First-principles data

[r²SCAN+rVV10] Na₅(CN₂)₂(N₃) (P-1, no. 2): theoretical density = 1.88 g/cm^3, energy above the convex hull of competing phases = 60 meV/atom, E_coh = 4.33 eV per atom
[DFT-HSE06] InBF₄ (I4₁/amd, no. 141): calculated Eg = 5.34 eV
[r²SCAN+rVV10] BaMg2CoH8 (R-3m): formation energy from the elements = -0.40 eV per atom
[DFT-r2SCAN] VMoO₅(OH) (P1, no. 1): calculated Eg = 2.46 eV
[DFT-HSE06] SbCN₃ (R-3c, no. 167): net magnetic moment μ = 0.00 μB/atom
[r²SCAN+rVV10] K₂AgPBr₆ (R-3, no. 148): atomic volume = 29.1 A^3/atom
[DFT-r2SCAN] LaWN₃ (R3c, no. 161): theoretical density = 9.34 g/cm^3, E_coh = 6.47 eV per atom
[DFT-PBE] Li₈Pb₅ (I4/mmm, no. 139): net magnetic moment μ = 0.00 μB/atom
[DFT-r2SCAN] CsLiBaPbO₄ (Cmc2₁, no. 36): theoretical density = 6.02 g/cm^3, energy above the convex hull of competing phases = 90 meV/atom, E_coh = 4.07 eV per atom
[r²SCAN+rVV10] CaBe₂BN₃ (Amm2, no. 38): atomic volume = 11.5 A^3/atom
[r²SCAN+rVV10] HgI₂ (Pna2₁, no. 33): theoretical density = 6.26 g/cm^3, E_coh = 1.54 eV per atom; vs measured: HgI2 (P42/nmc): cohesive energy 91.1 kcal/mol (298 K); HgI2 (α (red, tetragonal), P42/nmc): density 6.3 g/cm³
[DFT-r2SCAN] Cu3In (Fm-3m): theoretical density = 9.17 g/cm^3, energy above the convex hull of competing phases = 53 meV/atom, E_coh = 3.50 eV per atom, electronic density of states at the Fermi level N(EF) = 0.26 per eV per atom